Simulation summary

Task: estimate the r2SCAN result for orthorhombic ZnSb (uniaxial [100] strain of +2%, laterally clamped).
Answer: wavenumber of the lowest-lying optical phonon at the Brillouin zone centre (negative if imaginary) 42.18 cm⁻¹